Simulation summary

With DFT-r2SCAN, we obtain for a P$_\text{Al}$ center in ordered In$_{0.125}$Al$_{0.875}$N (No. 8) (atomically ordered alloy, substitution at the 2a Wyckoff site, 4 neighbouring N atoms, average site–N distance 1.91 Å) a distance from the P atom to its nearest neighbour, N (charge -2) of 1.86 Å and a displacement of the P atom from the lattice site (charge -2) of 0.69 Å.